DFT results

Si(100)-(2×1) surface with all dimers doubly occupied by Cl (one per dimer atom), one impact of a neutral 25 eV Cl atom, incident along the surface normal, on a trajectory passing 1.91 Å from the Si atom 1.2 Å below the top and 0.14 Å from the Si atom 2.5 Å below the top, substrate at 0 K; r2SCAN molecular dynamics (remark: the slab is thin for this impact; one trajectory, not a mean); max. Cl depth relative to the highest host atom (positive below, negative above): 2.58 angstrom